DFT results

## RuIr3Co3 (P63/m)
DFT (r2SCAN) results
density of states within about 0.4 eV of the Fermi level: 1.090 states/eV per atom
spin polarisation near the Fermi level: 0.87 %
largest spin moment on one atom: 1.896 μB

## Rh2Al5 (P63/mmc)
HSEsol results
density of states within about 0.4 eV of the Fermi level: 0.109 states/eV per atom

## MgNi4As2 (P42/mnm)
DFT (r2SCAN) results
density of states within about 0.4 eV of the Fermi level: 0.596 states/eV per atom

## Mg3Ni2In2 (R-3m)
DFT (r2SCAN) results
density of states within about 0.4 eV of the Fermi level: 0.346 states/eV per atom

## Ca2Zn3Al (P63/mmc)
TM results
density of states within about 0.4 eV of the Fermi level: 0.394 states/eV per atom

## Ti2WNi (Fm-3m), Zr substituting for Ti, 1 in 16
r2SCAN+SOC results
density of states within about 0.4 eV of the Fermi level: 0.644 states/eV per atom

## Hf3ZrTiSe9Cl, freestanding sheet, close pair
DFT (r2SCAN) results
density of states within about 0.4 eV of the Fermi level: 0.360 states/eV per atom

## Sc6InGa (P4/mmm), neutral Ga vacancy, 32-atom cell
DFT (PBEsol) results
remark: doubtful: the average over energy may be far from the value at the Fermi level itself, and can even change the other way
density of states within about 0.4 eV of the Fermi level: 1.467 states/eV per atom

## Ta5Al3 (Fmmm)
SCAN results
density of states within about 0.4 eV of the Fermi level: 0.488 states/eV per atom

## Mo3RuN4 (P-6m2)
DFT (r2SCAN) results
density of states within about 0.4 eV of the Fermi level: 0.545 states/eV per atom

## Mg3TiTa3N8 (R-3m), neutral Mg interstitial, 30-atom cell
r2SCAN+SOC results
density of states within about 0.4 eV of the Fermi level: 0.245 states/eV per atom

## Hf3GaC2 (P63/mmc), neutral N interstitial, 36-atom cell
hybrid DFT (HSE06) results
density of states within about 0.4 eV of the Fermi level: 0.208 states/eV per atom

## ZrPd6Ga (P4/mmm), neutral Pd vacancy (next to 8 Pd and 4 Zr), 32-atom cell
r2SCAN+D3(BJ)-ATM results
density of states within about 0.4 eV of the Fermi level: 0.370 states/eV per atom

## AuAl (Pnma), thallium-for-aluminum substitution, 12.5% Tl
DFT (r2SCAN) results
density of states within about 0.4 eV of the Fermi level: 0.225 states/eV per atom

## Ba2CoZnN (P4/mmm), Ir substituting for Co, 1 in 6
DFT (PBEsol) results
density of states within about 0.4 eV of the Fermi level: 0.599 states/eV per atom

## PdCu8 (I4/mmm)
N12 results
density of states within about 0.4 eV of the Fermi level: 0.276 states/eV per atom

## Ti4C3Bi (P63/mmc)
r2SCAN+SOC results
density of states within about 0.4 eV of the Fermi level: 0.469 states/eV per atom

## Sr4CaB3PN5 (Pm), middle pair
DFT (PBEsol) results
density of states within about 0.4 eV of the Fermi level: 0.070 states/eV per atom

## InCoSb (F-43m), neutral interstitial indium, 24-atom cell
r2SCAN+rVV10 results
density of states within about 0.4 eV of the Fermi level: 0.428 states/eV per atom

## CPb3 (Pmmn)
rSCAN results
density of states within about 0.4 eV of the Fermi level: 0.424 states/eV per atom

## RhCuZn6 (Pmm2), neutral Cu vacancy, 32-atom cell
DFT (LDA) results
density of states within about 0.4 eV of the Fermi level: 0.312 states/eV per atom

## Ga3Al5N7As (Cm)
mBEEF results
density of states within about 0.4 eV of the Fermi level: 0.026 states/eV per atom

## Ag2AuSn (P4/mmm)
DFT (r2SCAN) results
density of states within about 0.4 eV of the Fermi level: 0.295 states/eV per atom

## Sr2Pt3AuAs4 (P-4m2)
hybrid DFT (HSE06) results
density of states within about 0.4 eV of the Fermi level: 0.305 states/eV per atom

## Ti3Pd4 (R-3), neutral titanium monovacancy, 28-atom cell
DFT (r2SCAN) results
density of states within about 0.4 eV of the Fermi level: 0.967 states/eV per atom

## In3Al5N6P2 (P3m1), zinc-for-aluminum substitution (site 2 of 5), 1 in 15
HISS results
density of states within about 0.4 eV of the Fermi level: 0.045 states/eV per atom

## Mg2RhAu (Fm-3m), neutral rhodium on the gold site, 32-atom cell
MGGAC results
density of states within about 0.4 eV of the Fermi level: 0.315 states/eV per atom

## Sc4SiTe3 (I4/mmm), selenium-for-tellurium substitution (site 1 of 2), 1 in 15
DFT (LDA) results
density of states within about 0.4 eV of the Fermi level: 0.481 states/eV per atom

## D022 NbPd3, tin-for-palladium substitution (site 1 of 2), 1 in 27
r2SCAN+SOC results
density of states within about 0.4 eV of the Fermi level: 0.484 states/eV per atom

## W11Mo5 (Pm), neutral tungsten monovacancy (site 3 of 8), 32-atom cell
BEEF-vdW results
density of states within about 0.4 eV of the Fermi level: 0.522 states/eV per atom

## Cs2WClBr5 (I4mm)
rev-vdW-DF2 results
density of states within about 0.4 eV of the Fermi level: 0.846 states/eV per atom

## Ti2VMoC4 (R3m), tungsten-for-vanadium substitution, 1 in 4
rev-vdW-DF2 results
density of states within about 0.4 eV of the Fermi level: 0.363 states/eV per atom